First-principles data

Cu2CoSnS4 (I-42m) by r2SCAN and PBEsol+U → largest longitudinal e 0.03 C/m², largest longitudinal d 0.4 pC/N, largest shear d 1.1 pC/N, size of hydrostatic d 0.0 pC/N, largest longitudinal g 2.9 mV m/N, largest thickness coupling k2 0.0 %
C10H6CoN6NaO8 (P-1) by r2SCAN+rVV10 → mean on site force constant (Na) 51 N/m, mean on site force constant (Co) 569 N/m, mean on site force constant (C) 822 N/m, mean on site force constant (O) 412 N/m, mean on site force constant (N) 698 N/m, mean on site force constant (H) 233 N/m